First-principles data

DFT (PBEsol) predicts that Ga2Al2PBi3 (space group P3m1, trigonal) has a Voigt–Reuss–Hill shear modulus of 22.36 GPa, a Hill Young's modulus E_H of 58.11 GPa, an elastic modulus C11 of 78.16 GPa, an elastic modulus C12 of 37.25 GPa, an elastic modulus C13 of 26.64 GPa and an elastic modulus C33 of 97.03 GPa.

SevenNet-0 (machine-learned potential) gives Zr3C (space group Immm) a Voigt–Reuss–Hill shear modulus of 28.58 GPa, a Hill Young's modulus E_H of 77.46 GPa, a Poisson's ratio from the Hill-averaged bulk and shear moduli of 0.355, a longitudinal sound speed in the polycrystalline material of 4.584 km s⁻¹, a polycrystalline transverse sound velocity of 2.173 km s⁻¹ and a θ_D^el of 270.0 K.

DFT (PBEsol) predicts that BaSr2Bi2 (space group P-3m1) (remark: doubtful: it relaxed to a cell whose proportions differ from the given one's by over 8%) has a Voigt–Reuss–Hill shear modulus of 12.90 GPa, a Hill Young's modulus E_H of 33.26 GPa, a Poisson's ratio from the Hill-averaged bulk and shear moduli of 0.289, a longitudinal sound speed in the polycrystalline material of 2.715 km s⁻¹, a polycrystalline transverse sound velocity of 1.478 km s⁻¹ and a θ_D^el of 142.2 K.

MACE-MPA-0 (machine-learned potential) predicts that Ba5TeSe4 (space group Immm) has a Voigt–Reuss–Hill shear modulus of 21.94 GPa, a Hill Young's modulus E_H of 54.89 GPa, a Poisson's ratio from the Hill-averaged bulk and shear moduli of 0.251, a longitudinal sound speed in the polycrystalline material of 3.679 km s⁻¹, a polycrystalline transverse sound velocity of 2.121 km s⁻¹ and a θ_D^el of 207.7 K.

PET-MAD-S 1.6 (machine-learned potential) predicts that Zn6Se5S (space group P31m, trigonal) has a Voigt–Reuss–Hill shear modulus of 29.33 GPa, a Hill Young's modulus E_H of 76.14 GPa, a highest Gamma-point phonon wavenumber of the calculated cell of 290.0 cm-1, an energy relative to the composition-weighted average of ZnS and ZnSe in their P63mc forms of 3.989 meV/atom, a Poisson's ratio from the Hill-averaged bulk and shear moduli of 0.298 and a longitudinal sound speed in the polycrystalline material of 4.470 km s⁻¹.

SevenNet-0 (machine-learned potential) gives KGaO2 (space group I-42d) a Voigt–Reuss–Hill shear modulus of 25.57 GPa, a Hill Young's modulus E_H of 67.24 GPa, an elastic modulus C11 of 127.8 GPa, an elastic modulus C12 of 37.33 GPa, an elastic modulus C13 of 49.68 GPa and an elastic modulus C33 of 57.35 GPa.

MACE-MPA-0 (machine-learned potential) gives HgBa2O3 (space group R-3m, rhombohedral) a Voigt–Reuss–Hill shear modulus of 13.41 GPa, a Hill Young's modulus E_H of 37.32 GPa, an elastic modulus C11 of 73.46 GPa, an elastic modulus C12 of 40.73 GPa, an elastic modulus C13 of 44.54 GPa and an elastic modulus C33 of 123.5 GPa.

SevenNet-l3i5 (machine-learned potential) predicts that TaZrO4F (space group P222_1, orthorhombic) has a Voigt–Reuss–Hill shear modulus of 59.13 GPa, a Hill Young's modulus E_H of 156.1 GPa, a highest Gamma-point phonon wavenumber of the calculated cell of 865.9 cm-1, a Poisson's ratio from the Hill-averaged bulk and shear moduli of 0.320, a longitudinal sound speed in the polycrystalline material of 6.033 km s⁻¹ and a polycrystalline transverse sound velocity of 3.104 km s⁻¹.

PET-OMat-S (machine-learned potential) predicts that Y4BNS2 (space group P2/m) has a Voigt–Reuss–Hill shear modulus of 66.99 GPa, a Hill Young's modulus E_H of 163.6 GPa, a Poisson's ratio from the Hill-averaged bulk and shear moduli of 0.221, a longitudinal sound speed in the polycrystalline material of 6.219 km s⁻¹, a polycrystalline transverse sound velocity of 3.721 km s⁻¹ and a θ_D^el of 458.8 K.

SevenNet-0 (machine-learned potential) predicts that Nb2Ti2CN3 (space group P2/m) has a Voigt–Reuss–Hill shear modulus of 113.1 GPa, a Hill Young's modulus E_H of 297.6 GPa, a Poisson's ratio from the Hill-averaged bulk and shear moduli of 0.316, a longitudinal sound speed in the polycrystalline material of 7.937 km s⁻¹, a polycrystalline transverse sound velocity of 4.117 km s⁻¹ and a θ_D^el of 627.7 K.

PET-OMat-S (machine-learned potential) gives GaAgCa2 (space group P4/mmm, tetragonal) a Voigt–Reuss–Hill shear modulus of 18.95 GPa, a Hill Young's modulus E_H of 48.88 GPa, an elastic modulus C11 of 76.13 GPa, an elastic modulus C12 of 21.48 GPa, an elastic modulus C13 of 14.25 GPa and an elastic modulus C33 of 97.19 GPa.

MACE-MPA-0+D3(BJ) (machine-learned potential) predicts that GaScZnS3Te (space group P1, triclinic) has a Voigt–Reuss–Hill shear modulus of 12.23 GPa, a Hill Young's modulus E_H of 33.21 GPa, a highest Gamma-point phonon wavenumber of the calculated cell of 339.6 cm-1, a Poisson's ratio from the Hill-averaged bulk and shear moduli of 0.357, a longitudinal sound speed in the polycrystalline material of 3.759 km s⁻¹ and a polycrystalline transverse sound velocity of 1.771 km s⁻¹.

DFT (PBEsol) predicts that Al3AgP2Se2 (space group P-4m2, tetragonal) has a Voigt–Reuss–Hill shear modulus of 27.37 GPa, a Hill Young's modulus E_H of 72.99 GPa, an elastic modulus C11 of 121.8 GPa, an elastic modulus C12 of 35.92 GPa and an elastic modulus C13 of 59.52 GPa.

SevenNet-0 (machine-learned potential) gives Sn2GeSi (space group Pmm2, orthorhombic) (remark: doubtful: it relaxed to a cell whose proportions differ from the given one's by over 8%) a Voigt–Reuss–Hill shear modulus of 13.20 GPa, a Hill Young's modulus E_H of 36.25 GPa, a Poisson's ratio from the Hill-averaged bulk and shear moduli of 0.373, an estimated Vickers hardness (empirical correlation) of 1.993 GPa, a longitudinal sound speed in the polycrystalline material of 3.626 km s⁻¹ and a polycrystalline transverse sound velocity of 1.631 km s⁻¹.

EAM (force field) predicts that Ni2Pt2Al (space group C2/m) has a Voigt–Reuss–Hill shear modulus of 48.32 GPa, a Hill Young's modulus E_H of 133.0 GPa, a Poisson's ratio from the Hill-averaged bulk and shear moduli of 0.377, a longitudinal sound speed in the polycrystalline material of 4.266 km s⁻¹, a polycrystalline transverse sound velocity of 1.898 km s⁻¹ and a θ_D^el of 269.6 K.

DFT (PBEsol) gives Hg2Cd2Se3S (space group C2, monoclinic) a Voigt–Reuss–Hill shear modulus of 15.15 GPa, a Hill Young's modulus E_H of 41.54 GPa, a highest Gamma-point phonon wavenumber of the calculated cell of 263.3 cm-1, an energy relative to the composition-weighted average of CdHgSe2 and CdHgS2 in their I-42d forms of 2.504 meV/atom, a Poisson's ratio from the Hill-averaged bulk and shear moduli of 0.371 and a longitudinal sound speed in the polycrystalline material of 3.314 km s⁻¹.

PET-OMat-S (machine-learned potential) predicts that scandium sesquiselenide (space group P2_1/m, monoclinic) has a Voigt–Reuss–Hill shear modulus of 21.82 GPa, a Hill Young's modulus E_H of 55.28 GPa, a Poisson's ratio from the Hill-averaged bulk and shear moduli of 0.267, a longitudinal sound speed in the polycrystalline material of 3.982 km s⁻¹, a polycrystalline transverse sound velocity of 2.247 km s⁻¹ and a θ_D^el of 254.1 K.

PET-OMat-S (machine-learned potential) predicts that Au3Rh2IrFe6 (space group C2/m, monoclinic) has a Voigt–Reuss–Hill shear modulus of 72.34 GPa, a Hill Young's modulus E_H of 187.1 GPa, a highest Gamma-point phonon wavenumber of the calculated cell of 235.6 cm-1, an energy relative to the composition-weighted average of Fe2RhAu and Fe2IrAu in their P4/mmm forms of -1.902 meV/atom, a Poisson's ratio from the Hill-averaged bulk and shear moduli of 0.293 and a longitudinal sound speed in the polycrystalline material of 4.369 km s⁻¹.

PET-OMat-S (machine-learned potential) predicts that CdZnCo4Zr2Hf2 (space group C2, monoclinic) has a Voigt–Reuss–Hill shear modulus of 36.81 GPa, a Hill Young's modulus E_H of 101.4 GPa, a highest Gamma-point phonon wavenumber of the calculated cell of 247.7 cm-1, an energy relative to the composition-weighted average of HfZrCo2Zn and HfZrCo2Cd in their Imm2 forms of 0.972 meV/atom, a Poisson's ratio from the Hill-averaged bulk and shear moduli of 0.377 and a longitudinal sound speed in the polycrystalline material of 4.394 km s⁻¹.

HSE06 hybrid DFT gives W3MoO8 (space group Pm-3m, cubic) a Voigt–Reuss–Hill shear modulus of 192.6 GPa, a Hill Young's modulus E_H of 481.2 GPa, a highest Gamma-point phonon wavenumber of the calculated cell of 723.0 cm-1, a largest atomic spin magnetic moment of 1.512 Bohr magnetons, a Poisson's ratio from the Hill-averaged bulk and shear moduli of 0.250 and a longitudinal sound speed in the polycrystalline material of 7.292 km s⁻¹.

MACE-MPA-0 (machine-learned potential) gives CdZn3Ir2Sr2 (space group Pm, monoclinic) a Voigt–Reuss–Hill shear modulus of 18.74 GPa, a Hill Young's modulus E_H of 50.27 GPa, a highest Gamma-point phonon wavenumber of the calculated cell of 199.4 cm-1, an energy relative to the composition-weighted average of SrIrZn2 and SrIrCd2 in their R3m forms of 24.17 meV/atom, a Poisson's ratio from the Hill-averaged bulk and shear moduli of 0.341 and a longitudinal sound speed in the polycrystalline material of 3.211 km s⁻¹.

SevenNet-l3i5 (machine-learned potential) predicts that WRu3O8 (space group Immm, orthorhombic) has a Voigt–Reuss–Hill shear modulus of 62.63 GPa, a Hill Young's modulus E_H of 173.7 GPa, a Poisson's ratio from the Hill-averaged bulk and shear moduli of 0.386, a longitudinal sound speed in the polycrystalline material of 6.671 km s⁻¹, a polycrystalline transverse sound velocity of 2.871 km s⁻¹ and a θ_D^el of 431.6 K.

MACE-MPA-0+D3(BJ) (machine-learned potential) predicts that CsPdO6Cl (space group P312) has a Voigt–Reuss–Hill shear modulus of 13.86 GPa, a Hill Young's modulus E_H of 37.97 GPa, an elastic modulus C11 of 106.6 GPa, an elastic modulus C12 of 64.47 GPa, an elastic modulus C13 of 18.33 GPa and an elastic modulus C33 of 60.46 GPa.

PET-OMAD-S (machine-learned potential) gives Hf3NbN4 (space group I4/mmm) a Voigt–Reuss–Hill shear modulus of 139.1 GPa, a Hill Young's modulus E_H of 353.2 GPa, an elastic modulus C11 of 568.7 GPa, an elastic modulus C12 of 104.3 GPa, an elastic modulus C13 of 90.00 GPa and an elastic modulus C33 of 590.5 GPa.